Calculated properties

We ran DFT-PBE on SmCrGe₃ (space group P6₃/mmc, #194) and found that its formation energy per atom is -0.38 eV per atom.